otherwise H-terminated Si(001)-2×1, band of the antisymmetric Si-H stretch of SiH3 bonded to Ge (2 modes per cell) at the reacting site after the step SiH3Cl(g) → SiH3* + Cl* (at the two atoms of one dimer (bare Ge and bare Ge)), cell area 2.4 nm² / r2SCAN+rVV10 (remark: not checked against measurements; this method's intensities are noisy on Si and Ge, and weak ones by twofold or more; the product may have lower forms) / infrared intensity (per cell, field normal to the surface) 12 km/mol